Relaxed structures from a DFT study of a 6-layer stack of WSe2 in AbA BcB AbA BcB CaC BcB stacking; sites lettered from the bottom, anions in capitals

They can include metastable forms, forms that only their symmetry keeps from distorting, and reference structures, such as a clean host or a free molecule. Many lattices were held, and may come from another functional.

A free-standing sheet (12 Se and 6 W atoms), relaxed in r2SCAN+rVV10:
18
Lattice="2.8606 -1.6516 0 2.8606 1.6516 0 0 0 51" pbc="T T F"
Se 0 0 7.325
W 1.907 0 8.992
Se 0 0 10.66
Se 1.907 0 13.933
W 3.814 0 15.601
Se 1.907 0 17.268
Se 0 0 20.532
W 1.907 0 22.2
Se 0 0 23.868
Se 1.907 0 27.132
W 3.814 0 28.799
Se 1.907 0 30.467
Se 3.814 0 33.732
W 0 0 35.399
Se 3.814 0 37.067
Se 1.907 0 40.34
W 3.814 0 42.009
Se 1.907 0 43.675

A free-standing sheet (12 Se and 6 W atoms), relaxed in rev-vdW-DF2:
18
Lattice="2.857 -1.6495 0 2.857 1.6495 0 0 0 51" pbc="T T F"
Se 0 0 7.415
W 1.905 0 9.101
Se 0 0 10.789
Se 1.905 0 13.972
W 3.809 0 15.66
Se 1.905 0 17.348
Se 0 0 20.531
W 1.905 0 22.219
Se 0 0 23.908
Se 1.905 0 27.093
W 3.809 0 28.78
Se 1.905 0 30.469
Se 3.809 0 33.652
W 0 0 35.34
Se 3.809 0 37.028
Se 1.905 0 40.21
W 3.809 0 41.899
Se 1.905 0 43.585

A free-standing sheet (12 Se and 6 W atoms), relaxed in optB86b-vdW:
18
Lattice="2.855 -1.6483 0 2.855 1.6483 0 0 0 51" pbc="T T F"
Se 0 0 7.379
W 1.903 0 9.065
Se 0 0 10.755
Se 1.903 0 13.951
W 3.807 0 15.639
Se 1.903 0 17.327
Se 0 0 20.523
W 1.903 0 22.212
Se 0 0 23.901
Se 1.903 0 27.099
W 3.807 0 28.787
Se 1.903 0 30.477
Se 3.807 0 33.673
W 0 0 35.361
Se 3.807 0 37.049
Se 1.903 0 40.246
W 3.807 0 41.935
Se 1.903 0 43.622

A free-standing sheet (12 Se and 6 W atoms), relaxed in LDA:
18
Lattice="2.8167 -1.6262 0 2.8167 1.6262 0 0 0 51" pbc="T T F"
Se 0 0 7.759
W 1.878 0 9.429
Se 0 0 11.103
Se 1.878 0 14.179
W 3.756 0 15.851
Se 1.878 0 17.523
Se 0 0 20.61
W 1.878 0 22.283
Se 0 0 23.956
Se 1.878 0 27.045
W 3.756 0 28.717
Se 1.878 0 30.391
Se 3.756 0 33.476
W 0 0 35.148
Se 3.756 0 36.821
Se 1.878 0 39.897
W 3.756 0 41.571
Se 1.878 0 43.241
